Simulation summary

orthorhombic copper(II) tantalate (CuTa2O6) (Immm) by r2SCAN meta-GGA => volume 11.8 A^3/atom
tetragonal Tl2Cs3Br7 (I4/mmm) by r2SCAN+rVV10 => volume 39.7 A^3/atom